Calculated properties

According to r²SCAN+rVV10, Mg6SnBi2 [Immm] has a DOS at the Fermi level of 0.44 per eV per atom.
At the r²SCAN level, BaRh5Sb2 [Immm, No. 71] shows a DOS at the Fermi level of 0.61 per eV per atom.
At the r²SCAN+rVV10 level, Ba5RhBi2 [Pbam] shows a DOS at the Fermi level of 0.20 per eV per atom.
According to r²SCAN, SrRh6Bi4 [P-6m2] has a DOS at the Fermi level of 0.51 per eV per atom.